Calculated properties

formula, system, method, remark, highest harmonic vibrational frequency of the defect atoms (host fixed) [cm^-1], Bader charge on that Cl atom [e]
amorphous In2O3 containing an Cl_i defect, "charge -1, as a chloride ion, with Cl bonded to In at 2.48 Å, In at 2.82 Å", r2SCAN meta-GGA, a learned potential made the glass, 263, -0.67
"chlorine incorporated in place of oxygen in an amorphous oxide of In, Ga and Zn in the atomic ratio 3:2:1", "charge +1, as a chloride ion, with Cl bonded to Ga at 2.35 Å, In at 2.48 Å", r2SCAN meta-GGA, a learned potential made the glass, 263, -0.60
Cl_i in a-In-Ga-O (In:Ga = 1:2), "charge -1, as a chloride ion, with Cl bonded to Ga at 2.62 Å, In at 2.81 Å, In at 2.83 Å", r2SCAN meta-GGA, a learned potential made the glass, 228, -0.72